Computed values

strontium calcium palladium antimonide Sr2CaPd4Sb3 (P-4m2, #115) by DFT-r2SCAN -> L* value 71, CIELAB a* 8, CIE b* 10, C*ab 13
lead uranium oxide Pb2UO5 (C2/c, #15) by DFT-r2SCAN -> energy above the convex hull 17 meV/atom, cohesive energy (E_coh) 5.47 eV/atom, ρ 9.09 g/cm^3, formation energy E_f calculated with spin–orbit coupling (SOC) -2.260 eV/atom
intermetallic Zr6Mn7 (C2/m, #12) by DFT-r2SCAN -> electronic density of states at the Fermi level N(EF) 0.95 per eV per atom
intermetallic Hf3IrGa3 (Cmcm, #63) by DFT-r2SCAN -> interband ε2 at 3 eV 11, interband ε2 at 5 eV 9.3
cerium silver antimonide CeAgSb2 (P4/nmm, #129) by r2SCAN+rVV10 -> DOS at the Fermi level (SOC included) 0.59 per eV per atom
Nb7Te12 (C2/m) by r2SCAN+rVV10 -> stiffness matrix element C44 17.5 GPa, stiffness matrix element C55 17.6 GPa, stiffness matrix element C66 43.0 GPa, stiffness matrix element C15 0.2 GPa, stiffness matrix element C25 -0.2 GPa, stiffness matrix element C35 0.5 GPa
intermetallic NbW4 (C2/m, #12) by DFT-r2SCAN -> bare intraband plasma frequency ħω_p 7.09 eV, smallest principal value of unscreened ħω_p 6.99 eV, ħω of the lowest plasmon 15.44 eV, localized surface plasmon resonance quality factor −ε1/ε2 at 633 nm 0.10, αs (opaque sample) 36 %, fraction of daylight transmitted by a 10-nm-thick film 20 %
intermetallic Au4ZnIn (Imma, #74) by DFT-r2SCAN -> resistivity–mean free path product along the worst axis 12.1 ×10⁻¹⁶ Ω m²
C24H16N2 (Cm, #8) by r2SCAN+rVV10 -> stiffness matrix element C44 5.5 GPa, stiffness matrix element C55 7.8 GPa, stiffness matrix element C66 6.1 GPa, stiffness matrix element C15 7.7 GPa, stiffness matrix element C25 -1.2 GPa, stiffness matrix element C35 1.0 GPa
intermetallic MnPd14Sn (P4/mmm, #123) by DFT-r2SCAN -> first-neighbor distance r(Mn–Pd) 2.76 angstrom, smallest palladium–palladium separation d_min 2.77 angstrom, first-neighbor distance r(Pd–Sn) 2.78 angstrom
Hg2Rb3Cl2F5 (I4/mmm, #139) by DFT-HSE06 -> theoretical Eg 3.00 eV
intermetallic Hf2Fe3Sn (P6_3/mmc, #194) by DFT-r2SCAN -> smallest iron–iron separation d_min 2.39 angstrom, first-neighbor distance r(Fe–Sn) 2.63 angstrom, first-neighbor distance r(Hf–Fe) 2.99 angstrom
intermetallic BaY4Al5 (P4/mmm, #123) by DFT-r2SCAN -> shear modulus 29.5 GPa, E-modulus 74.7 GPa, Poisson's ratio 0.27, ρ 4.10 g/cm^3, hydrostatic bulk modulus 53.4 GPa, elastic anisotropy (universal index) 4.4
sodium zirconium iodide Na2ZrI6 (R-3, #148) by r2SCAN+rVV10 -> enthalpy of formation -1.25 eV/atom
Co2NpBr8 (C2/m) by DFT-HSE06 -> theoretical direct band gap 1.92 eV
barium strontium copper arsenide BaSrCu2As2 (P-3m1, #164) by DFT-r2SCAN -> enthalpy of formation -0.92 eV/atom